Computed values

- Ga-doped Si (Fd-3m, 7.7×10²⁰ cm⁻³, 1.56 at.% substitutional Ga), periodic neutral impurities, r2SCAN lattice of the undoped host, spin-orbit coupling neglected: LAK on r²SCAN geometries (remark: the same calculation in HSE06 missed its lab check) rigid-band m*_opt of the dopant-free host at matched hole concentration 0.380 mₑ, unscreened plasma energy of the undoped host in the rigid-band approximation at the same hole concentration 1.68 eV
- heavily boron-doped silicon (Fd-3m, 3.12% of sites substituted, 1.5×10²¹ cm⁻³), periodic neutral impurities, r2SCAN lattice of the undoped host, spin-orbit coupling neglected: r²SCAN (remark: the same calculation in HSE06 missed its lab check) rigid-band m*_opt of the dopant-free host at matched hole concentration 0.393 mₑ, unscreened plasma energy of the undoped host in the rigid-band approximation at the same hole concentration 2.33 eV
- 3C polytype of SiC (F-43m) with boron substituting for 3.12% of the silicon at a dopant density of 1.5×10²¹ cm⁻³, periodic neutral impurities, r2SCAN lattice of the undoped host, spin-orbit coupling neglected: LAK on r²SCAN geometries (remark: the same calculation in HSE06 missed its lab check) rigid-band m*_opt of the dopant-free host at matched hole concentration 0.710 mₑ, unscreened plasma energy of the undoped host in the rigid-band approximation at the same hole concentration 1.71 eV
- Al-substituted SiGe (F-43m, Si-site dopant fraction 6.25%, dopant concentration 1.5×10²¹ cm⁻³), chemically ordered alloy, periodic neutral impurities, r2SCAN lattice of the undoped host, spin-orbit coupling neglected: LAK on r²SCAN geometries (remark: the same calculation in HSE06 missed its lab check) rigid-band m*_opt of the dopant-free host at matched hole concentration 0.363 mₑ, unscreened plasma energy of the undoped host in the rigid-band approximation at the same hole concentration 2.36 eV